First-principles data

## tetragonal stannic sulfide in I-42d, tetragonal
LDA results
theoretical density: 4.023 g cm⁻³
mean nearest-neighbor separation: 2.401 Å
lattice parameter a: 5.377 Å
unit-cell parameter c: 10.44 Å
⟨d⟩ from the Sn site to its 4 NNs: 2.401 Å
measured: SnS2 (α): density 4.5 g/cm³

## Mo2SSe3, sheet, +0.8% uniaxial strain along a shortest lattice vector
PBEsol results
lattice parameter a: 3.262 Å
lattice constant b: 5.590 Å
mean nearest-neighbor separation: 2.453 Å
vertical distance between the top and bottom atoms: 3.374 Å
d_min(Mo–first shell): 2.386 Å
longest center-to-vertex distance in the Mo coordination polyhedron: 2.523 Å

## tetragonal PbSeSn4Te4 in I4mm, tetragonal
PBE results
lattice parameter a: 4.518 Å
unit-cell parameter c: 32.08 Å
theoretical density: 6.449 g cm⁻³
mean nearest-neighbor separation: 3.041 Å

## monoclinic GaIn3N6Sc2 in Cm, monoclinic
PET-MAD-S 1.6 (machine-learned potential) results
frequency of the lowest Γ-point optical mode (negative values denote imaginary frequencies): -115.4 cm⁻¹